First-principles data

Within r2SCAN, O_i point defect near the interface of a-ZrO<sub>2</sub> on a-Al<sub>2</sub>O<sub>3</sub> (located 4.3 Å inside the amorphous ZrO<sub>2</sub> layer from interface 1, coordinated by 1 O + 2 Zr at charge +2 and by 3 Zr at charge -2) (remark: one site in one model; its depth differs with its charge; the same calculation in HSE06 missed its lab check) is found to have a Fermi level above the amorphous ZrO<sub>2</sub> VBM at which charge states 0 and -2 have equal formation energy of 1.20 eV.